{"formula": "CrGaO6Te", "sg": "P4_2nm, #102", "case": "(101)-oriented surface, O termination above Cr, from the bulk band edges", "xc": "r2SCAN+U", "IP [eV]": 6.35}
{"formula": "chalcostibite-type copper antimony diselenide", "case": "(102)-oriented surface, Se termination above 2 Cu, from the bulk band edges", "lab value": "CuSbSe2 (Pnma): ionisation energy = 4.88 eV (hydrazine solution-processed film)", "xc": "HSE06 hybrid DFT", "IP [eV]": 5.23}
{"formula": "BaMoO4 (barium molybdate)", "sg": "I4_1/amd, #141", "case": "(110)-oriented surface, 2 O termination above BaMo, from the bulk band edges", "xc": "HSE06 hybrid DFT", "IP [eV]": 8.48}
{"formula": "BaBiFMg", "sg": "P4/nmm, #129", "case": "(101)-oriented surface, Ba termination above MgF, from the bulk band edges", "xc": "HSE06 hybrid DFT", "IP [eV]": 2.96}
{"formula": "AgGaSTe", "sg": "Cc, #9", "case": "(221)-oriented surface, AgGa2Te2S termination above S, from the bulk band edges", "xc": "HSE06 hybrid DFT", "IP [eV]": 5.86}
{"formula": "Tutton's salt Cs2Fe(SO4)2·6H2O", "case": "(10-2)-oriented surface, H (out of OH) termination above O, 2 H, H, O (out of OH) and OH, from the bulk band edges", "xc": "HSE06 hybrid DFT", "IP [eV]": 4.96}
{"formula": "CdSe2Zn", "sg": "Pnma, #62", "case": "(015)-oriented surface, CdSe termination above Se, from the bulk band edges", "xc": "r2SCAN+rVV10", "IP [eV]": 5.41}
{"formula": "BaVAs2O8", "sg": "P21/c", "case": "(100) surface, ending in O over O, O and BaAs, from the bulk band edges", "xc": "HSE06 hybrid DFT", "IP [eV]": 8.15}
{"formula": "O4RuSr", "sg": "I4_1/a, #88", "case": "(001)-oriented surface, 2 O termination above SrRu, from the bulk band edges", "xc": "HSE06 hybrid DFT", "IP [eV]": 6.45}
{"formula": "InLaO6Te", "sg": "P312, #149", "case": "(11-22)-oriented surface, O termination above O, from the bulk band edges", "xc": "HSE06 hybrid DFT", "IP [eV]": 8.19}
{"formula": "Cu2LuO4", "sg": "C2/c, #15", "case": "(110)-oriented surface, a half-occupied layer of Cu termination above LuO, from the bulk band edges", "xc": "r2SCAN meta-GGA", "IP [eV]": 5.68}
{"formula": "high-pressure δ-vanadium(V) oxide", "case": "(001)-oriented surface, O termination above O, from the bulk band edges", "xc": "r2SCAN meta-GGA", "IP [eV]": 7.90}
{"formula": "GaAsO4 (gallium orthoarsenate)", "sg": "C222_1, #20", "case": "(001)-oriented surface, a half-occupied layer of Ga termination above O, from the bulk band edges", "xc": "HSE06 hybrid DFT", "IP [eV]": 9.83}
{"formula": "CuAu-I ordered InGaAs2", "sg": "P-4m2", "case": "(001) surface, ending in half a plane of Ga over As, from the bulk band edges", "xc": "HSE06 hybrid DFT", "IP [eV]": 5.00}
{"formula": "Bi3AsS6", "sg": "P21/m", "case": "(10-2) surface, ending in S over S and BiAsS2, from the bulk band edges", "xc": "r2SCAN+rVV10", "IP [eV]": 5.76}
{"formula": "tetragonal magnesium orthotitanate", "case": "(100)-oriented surface, a half-occupied layer of O termination above 2 Mg, from the bulk band edges", "xc": "HSE06 hybrid DFT", "IP [eV]": 6.69}
{"formula": "Ga2GeSe", "sg": "I-42d, #122", "case": "(110)-oriented surface, Ga termination above GeSe, from the bulk band edges", "xc": "r2SCAN meta-GGA", "IP [eV]": 5.09}
{"formula": "La4N2Se3", "sg": "C2/c, #15", "case": "(100)-oriented surface, a half-occupied layer of Se termination above Se and La, from the bulk band edges", "xc": "r2SCAN+rVV10", "IP [eV]": 5.73}
{"formula": "AgPSr", "sg": "P6_3/mmc, #194", "case": "(10-11)-oriented surface, a half-occupied layer of Sr termination above Ag, from the bulk band edges", "xc": "HSE06 hybrid DFT", "IP [eV]": 2.41}
{"formula": "Bi6O16S2Zn", "sg": "C2, #5", "case": "(001)-oriented surface, a half-occupied layer of O termination above O, from the bulk band edges", "xc": "HSE06 hybrid DFT", "IP [eV]": 7.73}
{"formula": "Ba3Sc2WO9", "sg": "P-3m1", "case": "(10-11) surface, ending in BaO over ScO2, from the bulk band edges", "xc": "r2SCAN meta-GGA", "IP [eV]": 5.44}
{"formula": "RbMnF4·H2O", "sg": "C2/c", "case": "(101) surface, ending in Rb over FH, from the bulk band edges", "xc": "HSE06 hybrid DFT", "IP [eV]": 6.95}
{"formula": "parawollastonite (calcium metasilicate)", "sg": "P2_1/c, #14", "case": "(001)-oriented surface, O termination above Ca and SiO, from the bulk band edges", "xc": "r2SCAN meta-GGA", "IP [eV]": 6.56}
{"formula": "Cl4Na2Ti", "sg": "Pbam, #55", "case": "(010)-oriented surface, Cl termination above Na, from the bulk band edges", "xc": "r2SCAN+U", "IP [eV]": 4.32}